Within PET-OMat-S (machine-learned potential), In3Au3S3TeSe2 (No. 8) is found to have a formation energy per atom of -0.24 eV atom⁻¹.